Q: What does harmonic transition-state theory on optB88-vdW//rev-vdW-DF2 give for the reaction Ru(cymene)(chd)* → Ru(cyclo[CH2CHCHCHCHCH])(cymene)* + H* on Ru(0001) precovered with 10.1 H per nm² (1.59 nm² cell, chd: 1,3-cyclohexadiene, cymene: p-cymene) (remark: the same calculation in rev-vdW-DF2 missed its lab check on clean surfaces' barriers; the search may have missed a lower arrangement of the layer; any barrier to entering the layer is left out; may be too fast, as any rise to the separated fragments isn't counted)?
A: The common logarithm of the reaction probability per surface collision from the gas phase at 300 °C, layer blocking not included is 0.0.

Task: estimate the harmonic transition-state theory on optB88-vdW//rev-vdW-DF2 result for the reaction HCOOH* → HCO* + OH* on Mo(110) precovered with 1.7 PhEt per nm² (1.75 nm² cell, PhEt: ethylbenzene) (remark: the same calculation in rev-vdW-DF2 missed its lab check on clean surfaces' barriers; the search may have missed a lower arrangement of the layer; any barrier to entering the layer is left out).
Answer: common logarithm of the reaction probability per surface collision from the gas phase at 300 °C, layer blocking not included 0.0

Task: estimate the harmonic transition-state theory on rev-vdW-DF2 result for Rh(CH2CHCH2)3* → Rh(CH2CHCH2)2* + CH2CHCH2* on Rh(111) precovered with 5.1 O atoms/nm² (periodic surface cell of 1.57 square nanometres) (remark: this method missed its lab check on clean surfaces' barriers; any barrier to entering the layer is left out; only an estimate, as no saddle converged; may be too fast, as any rise to the separated fragments isn't counted).
Answer: common logarithm of the reaction probability per surface collision from the gas phase at 300 °C, layer blocking not included 0.0

Q: What does harmonic transition-state theory on RPBE//rev-vdW-DF2 give for the reaction Ir(MeCp)(cod)* → Ir(cod)* + (MeCp)* on Ir(111) precovered with 0.6 (MeCp) per nm² (1.61 nm² cell, cod: 1,5-cyclooctadiene) (remark: any barrier to entering the layer is left out; the saddle is mainly another motion than the bond's breaking; may be too fast, as any rise to the separated fragments isn't counted)?
A: The common logarithm of the reaction probability per surface collision from the gas phase at 300 °C, layer blocking not included is -23.4.